| formula | symmetry | system | theory | remark | result | measured |
|---|---|---|---|---|---|---|
| Zr$_{3}$NbC$_{4}$ | R-3m, #166 | - | DFT-r2SCAN | - | average second-order on-site IFC of Zr atoms 277 N/m; average second-order on-site IFC of Nb atoms 202 N/m; average second-order on-site IFC of C atoms 207 N/m | - |
| AgNO$_{3}$ | R3m, #160 | - | DFT-r2SCAN | - | E_above_hull 24 meV per atom; crystal binding energy relative to isolated atoms 3.51 eV atom⁻¹; density 4.62 g cm⁻³ | AgNO3 (Pbca): density = 4.352 g/cm³ (292 K) |
| YBi$_{2}$O$_{4}$F | P4/mmm, #123 | electrons | r²SCAN with spin–orbit coupling | - | peak τ-scaled power factor σS²/τ at 300 K 2.3 ×10¹⁰ W/(m K² s); peak τ-scaled power factor σS²/τ at 600 K 6.3 ×10¹⁰ W/(m K² s); peak τ-scaled power factor σS²/τ at 900 K 11 ×10¹⁰ W/(m K² s) | - |
| ZnGaAlTe$_{3}$Se | P1, #1 | electrons | HSE06 with spin–orbit coupling | - | Seebeck coefficient α for a doping density of 1e+18/cm³ at 300 K -385 μV/K; Seebeck coefficient α for a doping density of 1e+19/cm³ at 300 K -198 μV/K; Seebeck coefficient α for a doping density of 1e+20/cm³ at 300 K -85 μV/K; Seebeck coefficient α for a doping density of 1e+21/cm³ at 300 K -34 μV/K | - |
| A15 V$_{3}$Ir | Pm-3n, #223 | - | PBEsol with spin–orbit coupling | - | transition temperature T$_{c}$ calculated with μ* set to 0.10 0.35 K; transition temperature T$_{c}$ calculated with μ* set to 0.16 0.00 K | - |
| Ru$_{4}$Si$_{3}$ | Pnma, #62 | absolute temperature 300 K | DFT-r2SCAN | metallic, and in good metals electrons carry most of the heat; the lattice part leaves out scattering by electrons, so may be too high | lattice thermal conductivity κ$_{L}$ of an individual 100 nm crystallite along the a axis 2.7 W/mK; grain-interior phonon thermal conductivity parallel to b at 100 nm grain size 3.1 W/mK; c-axis κ$_{ph}$ within one 100 nm crystallite 2.3 W/mK | - |
| Zn2Pt3O8 | C2/m | electrons | r²SCAN with spin–orbit coupling | - | Seebeck coefficient α for a doping density of 1e+18/cm³ at 900 K -764 μV/K; Seebeck coefficient α for a doping density of 1e+19/cm³ at 900 K -566 μV/K; Seebeck coefficient α for a doping density of 1e+20/cm³ at 900 K -368 μV/K; Seebeck coefficient α for a doping density of 1e+21/cm³ at 900 K -172 μV/K | - |
| Cu$_{2}$ZnSiTe$_{2}$S$_{2}$ | C2, #5 | holes | r²SCAN with spin–orbit coupling | The undoped crystal's own electrons and holes change the coefficient by 10 μV/K or more up to 10¹⁸ per cm³ at 900 K, and the second set's often at heavier doping and lower temperature too. Those values hang on the gap, and on giving electrons and holes the same relaxation time. r2SCAN usually makes a gap too narrow. HSE06 gives these bands a gap of 1.66 eV | peak τ-scaled power factor σS²/τ at 300 K 19 ×10¹⁰ W/(m K² s); peak τ-scaled power factor σS²/τ at 600 K 45 ×10¹⁰ W/(m K² s); peak τ-scaled power factor σS²/τ at 900 K 63 ×10¹⁰ W/(m K² s) | - |